First-principles data

## ZnMgSSe [R3m, No. 160], ε<sub>biax</sub> = -2.4% in the (10-10) plane
DFT (LDA) results
energy relative to the unstrained cell: 7.611 meV/atom
mean in-plane stress, positive in tension: -2.281 GPa

## GaZn<sub>3</sub>Ba [I4mm, No. 107]
DFT (PBEsol) results
elastic constant C33: 69.20 GPa
elastic constant C44: 28.48 GPa
Drude plasma energy (mean over directions): 4.885 eV
Drude plasma energy (in the basal plane): 4.838 eV
Drude plasma energy (along c): 4.977 eV
resistivity times mean free path, ρλ (mean over directions): 13.66 10⁻¹⁶ Ω m²

## PtP<sub>2</sub> [Pa-3, No. 205], constrained to the PtAs<sub>2</sub> lattice
DFT (PBEsol) results
mean distance to the nearest neighbour: 2.349 Å
mean distance from the P site to its 4 nearest neighbours: 2.452 Å

## AuCoBa<sub>2</sub>N [P4/mmm, No. 123]
SOGGA results
density of states within about 0.2 eV of the Fermi level: 0.447 states/eV per atom
shear modulus (Hill average): 32.56 GPa
Young's modulus (Hill average): 84.74 GPa
elastic constant C11: 120.1 GPa
elastic constant C12: 31.38 GPa
elastic constant C13: 27.45 GPa

## YCuAg [C2/m]
hybrid DFT (HSE06) results
theoretical band gap: 0.00 eV

## Sn<sub>8</sub>AuCuNi<sub>2</sub> [I4/mmm, No. 139]
DFT (PBEsol) results
bulk modulus: 85 GPa

## ThHfCl<sub>8</sub> [I-4m2, No. 119], ε<sub>biax</sub> = +0.5% in the (110) plane
DFT (r2SCAN) results
strain normal to the (110) plane: -0.424 %

## MoTa<sub>2</sub>Zr [P4/mmm, No. 123]
hybrid DFT (HSE06) results
remark: without LO-TO splitting
highest zone-center phonon frequency: 214 cm⁻¹